AlIn3Br12 [C2], (100) in-plane biaxial strain of +1.6% by HSE06+D3 => longest In bond length in the first coordination shell 2.705 angstrom, strain perpendicular to the (100) plane -0.741 %
Ga5AlN3As3 [P3m1] by r2SCAN => cell volume per atom 16.5 A^3/atom